According to r2SCAN+SOC, a tetragonal ZrIn2Ga(100) slab (I4/mmm) (8.2 Å thin film) has a density of states within about 0.2 eV of the Fermi level of 0.722 states/eV per atom.

At the optB88-vdW level, a rhombohedral Ru6Pt(11-20) slab (R-3m) (6.7 Å thin film) shows a density of states within about 0.2 eV of the Fermi level of 1.339 states/eV per atom.

At the DFT-PBEsol level, hexagonal Ni6In2SnSb (P-6m2) shows a density of states within about 0.2 eV of the Fermi level of 0.594 states/eV per atom, a shear modulus (Hill average) of 54.55 GPa, a Young's modulus (Hill average) of 145.0 GPa, an elastic constant C11 of 228.1 GPa, an elastic constant C12 of 146.6 GPa and an elastic constant C13 of 65.30 GPa.

According to vdW-DF-C09, an orthorhombic AgCuAu2Sn2(110) slab (Cmme) (10.6 Å thin film) has a density of states within about 0.2 eV of the Fermi level of 0.358 states/eV per atom.